Simulation summary

We ran PBEsol on HSE06 geometries on N on O's site next to Sc on Zr's site in monoclinic ZrO2 (P21/c) (charge +1, spin 1/2, on the O site with 3 Zr at a mean 2.09 Å, about C1 symmetry, nucleus: Sc with 6 O at 2.06 to 2.27 Å and 1 N at 2.13 Å, part of the defect, 2.13 Å from the atom with the most spin) and found that its net spin within the atom's Voronoi cell is -0.002 electrons.